Computed values

V2N in P-31m, interstitial C, another low site, C takes a site of N and pushes that atom out, C next to 6 V, host N displaced off the lattice sites, 0.01 Å from the nearest ideal N site by r2SCAN → vibrational energy ħω of C in the fixed host (lowest of three modes) 81 meV, vibrational energy ħω of C in the fixed host (middle of three modes) 84 meV, vibrational energy ħω of C in the fixed host (highest of three modes) 87 meV